| crystal | space group | theory | remark | hole effective mass m$_h$* harmonically averaged over directions [m0] |
|---|---|---|---|---|
| TlYTe$_2$ | I4/mcm | DFT-PBEsol | doubtful | 0.259 |